crystal & functional & κ$_{ph}$,a (300 K, r2SCAN BTE) [W/(m·K)] & r2SCAN lattice thermal conductivity κ$_L$ in the b direction at room temperature from the phonon Boltzmann equation [W/(m·K)] & lattice contribution to the c-axis thermal conductivity at room temperature from Boltzmann transport theory at the r2SCAN level [W/(m·K)] & cutoff MFP giving half of the total lattice thermal conductivity at room temperature by the BTE with the r2SCAN meta-GGA [nm] & isotropic average of the lattice thermal conductivity tensor at room temperature without isotopic disorder (phonon Boltzmann equation, r2SCAN meta-GGA) [W/(m·K)] & τ$_{4ph}$⁻¹/τ$_{tot}$⁻¹ for heat-carrying modes (r2SCAN-BTE, T = 300 K) [%] \\
\hline
corundum-type Mg$_4$Ta$_2$O$_9$ & r²SCAN & 7.50 & 7.50 & 8.49 & 69.8 & 7.90 & 4.0 \\